Relaxed structures from a DFT study of these cases:
- interstitial O in Ta2C (P-3m1)
- a neutral C vacancy in Ta2C (P-3m1)
- O trapped at a vacancy of C in Ta2C (P-3m1)
- a neutral Ta vacancy in Ta2C (P-3m1)
- O trapped at a vacancy of Ta in Ta2C (P-3m1)
- O migration by the interstitial mechanism in Ta2C (P-3m1)

They can include metastable forms, forms that only their symmetry keeps from distorting, and reference structures, such as a clean host or a free molecule. Many lattices were held, and may come from another functional. Learned potentials proposed many of the starting structures, and made any amorphous part.

A supercell (36 C, 1 O and 72 Ta atoms), relaxed in r2SCAN:
109
Lattice="9.3399 5.3924 -4.946 0 -10.7847 -4.946 -9.3399 5.3924 -4.946" pbc="T T T"
Ta 1.557 -0.992 -13.604
Ta -1.549 -0.895 -13.596
Ta -0.082 1.844 -13.604
O 1.555 0.899 -12.929
Ta -3.097 -1.789 -11.157
Ta 0 -1.8 -11.136
Ta 3.113 -1.8 -11.135
Ta -1.559 0.899 -11.136
Ta -0.002 3.595 -11.135
Ta 1.557 0.898 -11.002
C 0 -5.393 -9.89
C 3.112 -5.393 -9.89
C -4.627 -2.672 -9.938
C -1.55 -2.697 -9.892
C 1.556 -2.699 -9.883
C 4.663 -2.697 -9.892
C -3.11 0.005 -9.892
C -4.67 2.696 -9.89
C -1.559 2.697 -9.883
C 4.672 2.697 -9.883
C -3.114 5.391 -9.89
C -0.004 5.386 -9.891
C -0.006 -0.004 -9.839
C 3.119 -0.004 -9.839
C 1.557 2.702 -9.839
Ta -4.678 -6.287 -8.65
Ta -6.146 -3.549 -8.658
Ta -7.784 -0.909 -8.65
Ta -1.561 -6.29 -8.639
Ta 1.556 -6.291 -8.635
Ta 4.673 -6.29 -8.639
Ta -3.102 -3.591 -8.643
Ta -0.001 -3.6 -8.635
Ta 3.113 -3.6 -8.635
Ta 6.214 -3.591 -8.643
Ta -4.661 -0.891 -8.643
Ta -1.556 -0.899 -8.629
Ta 1.556 -0.916 -8.604
Ta 4.669 -0.899 -8.629
Ta 7.773 -0.891 -8.643
Ta -6.227 1.793 -8.639
Ta -3.117 1.799 -8.635
Ta -0.015 1.805 -8.604
Ta 3.128 1.805 -8.604
Ta 6.23 1.799 -8.635
Ta -4.67 4.493 -8.636
Ta -1.56 4.495 -8.635
Ta 1.557 4.492 -8.629
Ta 4.673 4.495 -8.635
Ta -3.11 7.191 -8.639
Ta -0.003 7.177 -8.643
Ta 3.115 7.177 -8.643
Ta -3.13 -7.181 -6.211
Ta -0.009 -7.181 -6.211
Ta 3.121 -7.181 -6.21
Ta -4.668 -4.493 -6.189
Ta -1.558 -4.49 -6.203
Ta 1.556 -4.493 -6.199
Ta 4.671 -4.49 -6.203
Ta -6.225 -1.797 -6.189
Ta -3.113 -1.798 -6.196
Ta -0.002 -1.799 -6.193
Ta 3.115 -1.799 -6.193
Ta 6.226 -1.798 -6.196
Ta -7.783 0.879 -6.211
Ta -4.667 0.895 -6.203
Ta -1.559 0.897 -6.193
Ta 1.556 0.898 -6.185
Ta 4.672 0.897 -6.193
Ta 7.78 0.895 -6.203
Ta -6.223 3.583 -6.211
Ta -3.112 3.594 -6.199
Ta 0 3.597 -6.193
Ta 3.113 3.597 -6.193
Ta 6.225 3.594 -6.199
Ta -4.658 6.293 -6.211
Ta -1.552 6.289 -6.203
Ta 1.556 6.29 -6.196
Ta 4.665 6.289 -6.203
C -1.601 -8.064 -4.992
C 1.556 -8.086 -4.973
C -0.004 -5.39 -4.95
C 3.117 -5.39 -4.95
C -7.783 2.645 -4.992
C -4.67 2.691 -4.95
C 7.782 2.691 -4.95
C -6.224 5.39 -4.973
C -3.109 5.393 -4.95
C 6.222 5.393 -4.95
C -3.117 -5.387 -4.946
C -1.557 -2.696 -4.944
C 1.556 -2.698 -4.943
C -6.223 -0.006 -4.945
C -3.113 -0.001 -4.944
C -0.002 -0.002 -4.941
C 3.115 -0.002 -4.941
C -1.558 2.696 -4.943
C 1.557 2.697 -4.941
C 4.671 2.696 -4.943
Ta 0 -3.599 -3.693
Ta -1.557 -0.899 -3.689
Ta 1.557 -0.903 -3.694
Ta -3.117 1.799 -3.693
Ta -0.003 1.799 -3.694
Ta 3.117 1.799 -3.694
Ta -0.004 -1.81 -1.264
Ta -1.569 0.9 -1.265
Ta 1.556 0.898 -1.273
C -0.003 -0.002 -0.027

A supercell (36 C, 1 O and 72 Ta atoms), relaxed in r2SCAN:
109
Lattice="9.3399 5.3924 -4.946 0 -10.7847 -4.946 -9.3399 5.3924 -4.946" pbc="T T T"
Ta -1.555 -0.898 -13.592
Ta 1.56 -0.896 -13.613
Ta 0.008 1.793 -13.577
Ta 0.008 -1.793 -11.156
Ta -3.109 -1.798 -11.145
Ta 3.113 -1.794 -11.12
Ta -1.555 0.899 -11.141
Ta 1.56 0.897 -11.12
Ta 0.001 3.594 -11.141
C 3.113 -5.392 -9.889
C -4.673 -2.693 -9.901
C -1.557 -2.696 -9.893
C 1.559 -2.699 -9.885
C 4.667 -2.699 -9.885
C -3.112 -0.001 -9.893
C -0.001 0.004 -9.885
C 6.228 0.004 -9.885
C -1.556 2.696 -9.889
C 1.553 2.695 -9.885
C 4.674 2.696 -9.885
C 0.001 5.393 -9.893
C 3.113 0 -9.787
Ta -4.673 -6.289 -8.667
Ta -6.227 -3.598 -8.667
Ta -1.558 -6.291 -8.646
Ta 1.555 -6.289 -8.641
Ta 4.671 -6.289 -8.64
Ta -3.122 -3.6 -8.631
Ta -0.004 -3.594 -8.641
Ta 3.113 -3.597 -8.631
Ta 6.231 -3.594 -8.641
Ta -7.783 -0.9 -8.646
Ta -4.67 -0.9 -8.646
Ta -1.559 -0.902 -8.641
Ta 1.547 -0.904 -8.614
Ta 4.679 -0.904 -8.614
Ta 7.785 -0.902 -8.641
Ta -6.227 1.794 -8.643
Ta -3.112 1.795 -8.641
Ta -0.002 1.799 -8.631
Ta 3.113 1.809 -8.614
Ta 6.228 1.799 -8.631
Ta -4.668 4.493 -8.645
Ta -1.554 4.494 -8.641
Ta 1.559 4.497 -8.641
Ta 4.667 4.497 -8.641
Ta -3.11 7.192 -8.643
Ta 0.001 7.191 -8.646
Ta 3.113 7.2 -8.631
O -6.225 -5.391 -7.42
Ta -3.122 -7.184 -6.21
Ta -0.004 -7.19 -6.199
Ta 3.113 -7.187 -6.21
Ta -4.673 -4.495 -6.174
Ta -1.558 -4.494 -6.194
Ta 1.555 -4.495 -6.2
Ta 4.672 -4.496 -6.2
Ta -6.227 -1.807 -6.21
Ta -3.114 -1.798 -6.194
Ta -0.004 -1.799 -6.197
Ta 3.113 -1.799 -6.196
Ta 6.23 -1.799 -6.198
Ta -7.781 0.895 -6.199
Ta -4.673 0.895 -6.199
Ta -1.559 0.899 -6.2
Ta 1.555 0.9 -6.196
Ta 4.671 0.9 -6.196
Ta 7.786 0.899 -6.2
Ta -6.227 3.584 -6.227
Ta -3.112 3.594 -6.21
Ta -0.001 3.597 -6.2
Ta 3.113 3.599 -6.197
Ta 6.228 3.597 -6.2
Ta -4.661 6.297 -6.227
Ta -1.555 6.295 -6.199
Ta 1.557 6.293 -6.194
Ta 4.669 6.293 -6.195
C -6.227 5.393 -5.054
C 1.559 -8.085 -4.956
C 3.113 -5.393 -4.952
C -7.787 2.697 -4.955
C -4.666 2.697 -4.955
C -1.557 2.697 -4.952
C 7.784 2.697 -4.952
C -3.113 5.389 -4.955
C -1.557 -8.088 -4.947
C -0.001 -5.394 -4.947
C -1.557 -2.696 -4.943
C 1.555 -2.699 -4.947
C 4.671 -2.699 -4.947
C -6.227 0 -4.947
C -3.115 0 -4.947
C -0.003 0 -4.947
C 3.113 0 -4.947
C 6.229 0 -4.947
C 1.555 2.699 -4.947
C 4.671 2.699 -4.947
C -0.001 5.394 -4.947
C 6.227 5.394 -4.947
Ta -0.001 -3.597 -3.694
Ta -1.559 -0.898 -3.694
Ta 1.555 -0.899 -3.699
Ta -3.115 1.799 -3.7
Ta -0.004 1.8 -3.697
Ta 3.113 1.799 -3.699
Ta -0.002 -1.798 -1.264
Ta -1.559 0.903 -1.253
Ta 1.547 0.904 -1.281
C -0.001 -0.004 -0.009

A supercell (35 C, 1 O and 72 Ta atoms), relaxed in r2SCAN:
108
Lattice="9.3399 5.3924 -4.946 0 -10.7847 -4.946 -9.3399 5.3924 -4.946" pbc="T T T"
Ta -1.591 -0.918 -13.56
Ta 1.588 -0.918 -13.56
Ta -0.001 1.834 -13.56
Ta -3.112 -1.796 -11.149
Ta -0.001 -1.797 -11.146
Ta 3.109 -1.796 -11.149
Ta -1.557 0.898 -11.146
Ta 1.555 0.898 -11.146
Ta -0.001 3.591 -11.149
C -4.669 -2.696 -9.893
C -1.557 -2.696 -9.893
C 1.555 -2.696 -9.893
C 4.667 -2.696 -9.893
C -3.114 0 -9.893
C -0.001 0 -9.893
C 3.111 0 -9.893
C -1.557 2.695 -9.893
C 1.555 2.695 -9.893
C -0.001 5.39 -9.893
Ta -4.669 -6.291 -8.644
Ta -1.557 -6.292 -8.642
Ta 1.555 -6.292 -8.642
Ta 4.667 -6.291 -8.644
Ta -6.228 -3.596 -8.647
Ta -3.113 -3.595 -8.64
Ta -0.001 -3.596 -8.639
Ta 3.111 -3.595 -8.641
Ta 6.226 -3.595 -8.647
Ta -7.783 -0.898 -8.644
Ta -4.67 -0.899 -8.64
Ta -1.557 -0.899 -8.64
Ta 1.555 -0.899 -8.641
Ta 4.668 -0.898 -8.641
Ta 7.781 -0.898 -8.644
Ta -6.228 1.797 -8.643
Ta -3.115 1.797 -8.639
Ta -0.001 1.796 -8.64
Ta 3.113 1.797 -8.639
Ta 6.226 1.797 -8.642
Ta -4.671 4.493 -8.642
Ta -1.558 4.492 -8.64
Ta 1.556 4.492 -8.641
Ta 4.669 4.493 -8.642
Ta -3.115 7.187 -8.644
Ta -0.001 7.19 -8.647
Ta 3.113 7.187 -8.644
Ta -3.115 -7.188 -6.197
Ta -0.001 -7.191 -6.194
Ta 3.113 -7.189 -6.197
Ta -4.671 -4.494 -6.198
Ta -1.558 -4.493 -6.2
Ta 1.556 -4.493 -6.2
Ta 4.669 -4.494 -6.199
Ta -6.228 -1.798 -6.198
Ta -3.115 -1.798 -6.202
Ta -0.001 -1.797 -6.2
Ta 3.113 -1.798 -6.202
Ta 6.226 -1.798 -6.198
Ta -7.783 0.897 -6.197
Ta -4.67 0.897 -6.2
Ta -1.557 0.898 -6.2
Ta 1.555 0.898 -6.2
Ta 4.668 0.897 -6.2
Ta 7.78 0.897 -6.197
Ta -6.228 3.594 -6.194
Ta -3.113 3.594 -6.2
Ta -0.001 3.595 -6.202
Ta 3.111 3.594 -6.2
Ta 6.226 3.595 -6.194
Ta -4.669 6.29 -6.197
Ta -1.558 6.291 -6.198
Ta 1.555 6.291 -6.199
Ta 4.667 6.29 -6.197
C -1.555 -8.093 -4.947
C 1.553 -8.093 -4.947
C -3.117 -5.389 -4.947
C -0.001 -5.391 -4.947
C 3.115 -5.389 -4.947
C -4.671 -2.697 -4.947
C -1.557 -2.696 -4.948
C 1.555 -2.696 -4.948
C 4.669 -2.697 -4.947
C -6.225 -0.005 -4.947
C -3.113 -0.001 -4.948
C -0.001 0 -4.947
C 3.111 -0.001 -4.948
C 6.223 -0.005 -4.947
C -7.787 2.699 -4.948
C -4.67 2.695 -4.947
C -1.557 2.695 -4.948
C 1.555 2.695 -4.948
C 4.667 2.695 -4.947
C 7.784 2.7 -4.947
C -6.233 5.392 -4.948
C -3.11 5.392 -4.947
C -0.001 5.392 -4.947
C 3.107 5.392 -4.947
C 6.23 5.392 -4.947
Ta -0.001 -3.592 -3.692
Ta -1.556 -0.899 -3.694
Ta 1.555 -0.899 -3.695
Ta -3.111 1.795 -3.691
Ta -0.001 1.796 -3.694
Ta 3.109 1.795 -3.691
Ta -0.001 -1.835 -1.28
Ta -1.59 0.917 -1.28
Ta 1.587 0.916 -1.28
O -0.002 -0.001 -0.001

A supercell (36 C, 1 O and 71 Ta atoms), relaxed in r2SCAN:
108
Lattice="9.3399 5.3924 -4.946 0 -10.7847 -4.946 -9.3399 5.3924 -4.946" pbc="T T T"
C -0.037 -0.029 -14.807
Ta 1.548 -0.85 -13.611
Ta 0.046 1.771 -13.621
Ta -1.589 -0.918 -13.545
Ta -1.556 0.898 -11.153
Ta 0 3.594 -11.153
Ta -3.129 -1.805 -11.132
Ta -0.002 -1.8 -11.147
Ta 3.118 -1.802 -11.145
Ta 1.56 0.897 -11.134
C -3.115 -5.385 -9.881
C -4.684 -2.705 -9.889
C -1.564 -2.695 -9.887
C 1.557 -2.701 -9.891
C 4.683 -2.702 -9.895
C -7.777 -2.65 -9.861
C -3.118 -0.003 -9.893
C -0.004 -0.001 -9.894
C 3.117 -0.003 -9.893
C -1.559 2.698 -9.899
C 1.556 2.7 -9.894
C 0 5.398 -9.893
C 3.109 5.398 -9.888
C -6.173 -5.423 -9.744
Ta -6.274 -3.611 -8.665
Ta -4.696 4.509 -8.669
Ta -4.636 -6.311 -8.579
Ta -1.554 -6.277 -8.635
Ta 1.56 -6.311 -8.636
Ta 4.662 -6.287 -8.645
Ta -3.133 -3.593 -8.632
Ta -0.003 -3.597 -8.639
Ta 3.12 -3.6 -8.645
Ta 6.25 -3.601 -8.644
Ta -7.783 -0.861 -8.599
Ta -4.681 -0.907 -8.636
Ta -1.561 -0.9 -8.643
Ta 1.557 -0.902 -8.644
Ta 4.677 -0.903 -8.647
Ta 7.8 -0.916 -8.644
Ta -6.223 1.827 -8.621
Ta -3.118 1.798 -8.65
Ta -0.004 1.799 -8.645
Ta 3.116 1.798 -8.644
Ta 6.234 1.794 -8.645
Ta -1.56 4.497 -8.65
Ta 1.556 4.498 -8.643
Ta 4.67 4.497 -8.639
Ta -3.137 7.171 -8.621
Ta 0.001 7.203 -8.636
Ta 3.102 7.205 -8.632
Ta -3.088 -7.205 -6.193
Ta 0.051 -7.236 -6.188
Ta 3.079 -7.21 -6.182
Ta -4.664 -4.496 -6.199
Ta -1.546 -4.502 -6.204
Ta 1.556 -4.49 -6.199
Ta 4.667 -4.499 -6.204
Ta -6.226 -1.794 -6.202
Ta -3.11 -1.798 -6.197
Ta -0.001 -1.791 -6.202
Ta 3.112 -1.81 -6.231
Ta 6.225 -1.797 -6.21
Ta -7.785 0.916 -6.186
Ta -4.676 0.904 -6.193
Ta -1.565 0.902 -6.203
Ta 1.543 0.906 -6.228
Ta 4.68 0.906 -6.231
Ta 7.786 0.903 -6.204
Ta -3.13 3.604 -6.206
Ta -0.007 3.6 -6.203
Ta 3.108 3.592 -6.202
Ta 6.223 3.593 -6.199
Ta -6.233 3.657 -6.161
Ta -4.727 6.265 -6.161
Ta -1.564 6.294 -6.193
Ta 1.559 6.288 -6.197
Ta 4.683 6.285 -6.204
C 3.111 0.001 -5.052
C -1.532 -8.103 -4.951
C -1.555 -2.697 -4.952
C 1.555 -2.682 -4.954
C 4.67 -2.699 -4.961
C -0.001 0.002 -4.959
C 6.229 0.001 -4.961
C 1.554 2.696 -4.959
C 4.657 2.69 -4.954
C 3.115 5.39 -4.952
C -3.102 -5.401 -4.949
C 0.005 -5.398 -4.949
C 3.113 -5.393 -4.945
C -4.666 -2.695 -4.945
C -3.114 0.001 -4.946
C -7.782 2.713 -4.943
C -4.677 2.693 -4.935
C -1.561 2.699 -4.946
C 7.783 2.696 -4.945
C -0.001 5.393 -4.946
C 6.234 5.39 -4.949
Ta -0.008 -3.59 -3.699
Ta -1.538 -0.892 -3.69
Ta 1.575 -0.89 -3.706
Ta -3.124 1.788 -3.689
Ta -0.035 1.817 -3.705
Ta 3.115 1.777 -3.706
O 3.07 0.026 -2.466
Ta 0 -1.758 -1.236
Ta -1.491 0.877 -1.242

A supercell (36 C, 1 O and 71 Ta atoms), relaxed in r2SCAN:
108
Lattice="9.3399 5.3924 -4.946 0 -10.7847 -4.946 -9.3399 5.3924 -4.946" pbc="T T T"
Ta 1.556 -0.847 -13.648
Ta 0.044 1.771 -13.648
Ta -1.588 -0.916 -13.541
Ta 0.003 -1.795 -11.156
Ta 3.11 -1.795 -11.156
Ta -1.553 0.9 -11.156
Ta 0 3.591 -11.156
Ta -3.118 -1.8 -11.135
Ta 1.556 0.899 -11.148
C -3.109 -5.393 -9.887
C -0.005 -5.39 -9.893
C 3.118 -5.39 -9.893
C 6.222 -5.393 -9.887
C -4.681 -2.702 -9.898
C -1.56 -2.696 -9.892
C 1.556 -2.698 -9.892
C 4.673 -2.696 -9.892
C -6.225 0.003 -9.887
C -3.115 -0.003 -9.892
C 0 0 -9.899
C 3.112 0 -9.899
C -1.559 2.697 -9.892
C 1.556 2.695 -9.899
C 0.002 5.395 -9.892
C -1.56 8.085 -9.887
Ta -6.272 -3.621 -8.702
Ta -4.64 -6.309 -8.595
Ta -1.549 -6.298 -8.639
Ta 1.556 -6.289 -8.63
Ta 4.661 -6.298 -8.639
Ta -3.129 -3.594 -8.635
Ta -0.005 -3.591 -8.638
Ta 3.117 -3.591 -8.638
Ta 6.241 -3.594 -8.635
Ta -7.784 -0.864 -8.595
Ta -4.677 -0.913 -8.635
Ta -1.555 -0.897 -8.641
Ta 1.556 -0.9 -8.645
Ta 4.667 -0.897 -8.641
Ta 7.789 -0.913 -8.635
Ta -6.229 1.808 -8.639
Ta -3.113 1.792 -8.638
Ta -0.002 1.798 -8.645
Ta 3.114 1.798 -8.645
Ta 6.225 1.791 -8.638
Ta -4.668 4.492 -8.631
Ta -1.552 4.496 -8.638
Ta 1.556 4.491 -8.641
Ta 4.664 4.496 -8.638
Ta -3.124 7.186 -8.638
Ta 0.008 7.202 -8.635
Ta 3.104 7.202 -8.635
Ta -3.11 -7.192 -6.189
Ta 0.026 -7.182 -6.172
Ta 3.086 -7.182 -6.171
Ta -4.674 -4.492 -6.21
Ta -1.559 -4.491 -6.202
Ta 1.556 -4.489 -6.208
Ta 4.671 -4.491 -6.202
Ta -6.228 -1.801 -6.21
Ta -3.11 -1.796 -6.194
Ta 0 -1.799 -6.199
Ta 3.112 -1.799 -6.199
Ta 6.223 -1.796 -6.195
Ta -7.784 0.903 -6.189
Ta -4.669 0.896 -6.202
Ta -1.558 0.9 -6.199
Ta 1.557 0.898 -6.232
Ta 4.67 0.9 -6.199
Ta 7.781 0.896 -6.202
Ta -6.206 3.614 -6.171
Ta -3.109 3.592 -6.208
Ta -0.002 3.595 -6.199
Ta 3.114 3.595 -6.199
Ta 6.222 3.592 -6.208
Ta -4.677 6.263 -6.171
Ta -1.554 6.292 -6.202
Ta 1.556 6.287 -6.195
Ta 4.667 6.291 -6.202
C -1.547 -8.095 -4.952
C 1.556 -8.036 -4.951
C 1.556 -2.707 -4.951
C -0.001 0 -4.96
C 3.113 0 -4.959
C -7.784 2.708 -4.952
C -1.566 2.701 -4.951
C 1.556 2.696 -4.96
C 4.678 2.701 -4.951
C -6.181 5.365 -4.951
C 9.294 5.366 -4.951
C -3.113 -5.395 -4.946
C -0.002 -5.389 -4.941
C -4.668 -2.695 -4.946
C -1.557 -2.702 -4.946
C 4.669 -2.702 -4.947
C -6.229 0.002 -4.946
C -3.118 0.003 -4.947
C 6.231 0.003 -4.947
C -4.668 2.693 -4.941
Ta 0.002 -3.585 -3.692
Ta -1.559 -0.9 -3.684
Ta 1.556 -0.865 -3.698
Ta -3.104 1.794 -3.693
Ta 0.028 1.781 -3.698
Ta 3.084 1.781 -3.698
O 1.558 0.897 -2.614
Ta -0.022 -1.778 -1.225
Ta -1.551 0.871 -1.226

A supercell (36 C, 1 O and 71 Ta atoms), relaxed in r2SCAN:
108
Lattice="9.3399 5.3924 -4.946 0 -10.7847 -4.946 -9.3399 5.3924 -4.946" pbc="T T T"
O -0.062 -0.034 -14.62
Ta 1.597 -0.87 -13.564
Ta 0.044 1.819 -13.563
Ta -1.616 -0.931 -13.504
Ta -3.136 -1.809 -11.136
Ta -0.004 -1.799 -11.142
Ta 3.116 -1.799 -11.147
Ta -1.562 0.899 -11.142
Ta 1.551 0.897 -11.134
Ta -0.002 3.6 -11.147
C -6.217 -5.414 -9.863
C 6.23 -5.389 -9.876
C -7.799 -2.675 -9.863
C -4.694 -2.708 -9.891
C -1.568 -2.701 -9.892
C 1.556 -2.7 -9.889
C 4.68 -2.698 -9.89
C -3.124 -0.005 -9.892
C -0.005 -0.001 -9.89
C 3.117 -0.002 -9.891
C -1.562 2.7 -9.889
C 1.555 2.702 -9.891
C 0.002 5.404 -9.89
C -1.554 8.092 -9.876
Ta -6.267 -3.617 -8.674
Ta -4.638 -6.305 -8.599
Ta -1.554 -6.292 -8.644
Ta 1.553 -6.315 -8.636
Ta 4.668 -6.277 -8.633
Ta -3.136 -3.602 -8.642
Ta -0.006 -3.604 -8.642
Ta 3.118 -3.598 -8.638
Ta 6.25 -3.596 -8.642
Ta -7.781 -0.862 -8.599
Ta -4.689 -0.912 -8.642
Ta -1.565 -0.902 -8.645
Ta 1.556 -0.902 -8.644
Ta 4.676 -0.902 -8.642
Ta 7.793 -0.907 -8.636
Ta -6.227 1.803 -8.644
Ta -3.126 1.799 -8.642
Ta -0.004 1.801 -8.644
Ta 3.117 1.801 -8.64
Ta 6.231 1.796 -8.648
Ta -4.694 4.505 -8.636
Ta -1.558 4.502 -8.638
Ta 1.556 4.503 -8.642
Ta 4.67 4.5 -8.648
Ta -3.104 7.183 -8.632
Ta 0.009 7.213 -8.642
Ta 3.109 7.204 -8.636
Ta -3.095 -7.201 -6.187
Ta 0.04 -7.211 -6.169
Ta 3.069 -7.234 -6.184
Ta -4.672 -4.496 -6.204
Ta -1.557 -4.503 -6.205
Ta 1.56 -4.499 -6.207
Ta 4.658 -4.499 -6.199
Ta -6.231 -1.796 -6.204
Ta -3.115 -1.797 -6.207
Ta 0.001 -1.812 -6.231
Ta 3.107 -1.789 -6.199
Ta 6.219 -1.796 -6.194
Ta -7.785 0.923 -6.187
Ta -4.68 0.905 -6.205
Ta -1.571 0.909 -6.231
Ta 1.567 0.907 -6.225
Ta 4.678 0.905 -6.202
Ta 7.785 0.909 -6.188
Ta -6.227 3.643 -6.169
Ta -3.118 3.602 -6.207
Ta 0.003 3.588 -6.199
Ta 3.121 3.601 -6.202
Ta 6.249 3.609 -6.198
Ta -4.731 6.277 -6.184
Ta -1.568 6.286 -6.199
Ta 1.553 6.286 -6.194
Ta 4.678 6.29 -6.188
C -0.007 -0.003 -5.066
C -1.557 -2.705 -4.967
C 1.551 -2.699 -4.964
C -3.122 0.007 -4.967
C 3.117 0.011 -4.963
C -1.564 2.695 -4.964
C 1.567 2.696 -4.963
C -1.532 -8.105 -4.942
C -3.11 -5.394 -4.947
C 0 -5.396 -4.947
C 3.108 -5.399 -4.95
C -4.67 -2.695 -4.95
C 4.664 -2.695 -4.949
C -6.228 0.006 -4.947
C 6.224 -0.002 -4.946
C -7.786 2.728 -4.943
C -4.675 2.701 -4.947
C 4.671 2.698 -4.941
C -3.123 5.394 -4.95
C -0.004 5.389 -4.949
C 3.109 5.393 -4.946
Ta -0.003 -3.578 -3.69
Ta -1.546 -0.891 -3.747
Ta 1.524 -0.878 -3.712
Ta -3.102 1.789 -3.69
Ta 0 1.761 -3.712
Ta 3.141 1.815 -3.696
C 0.156 0.092 -2.383
Ta -0.001 -1.739 -1.259
Ta -1.507 0.871 -1.259
